DFT results

GGA-PBEsol gives Zr$_\text{Sc}$ in ScSi$_{2}$TaO$_{8}$ (I-4) (1 in 4) a total spin moment m$_{s}$ of the cell of 1 μ_B and a largest atomic spin magnetic moment of 0.127 μ_B.